Calculated properties

compound & space group & functional & density of states within about 0.4 eV of the Fermi level [states/eV per atom] \\
\hline
HfSc$_2$Ca$_3$As$_6$ & C2/m & optPBE-vdW & 0.457 \\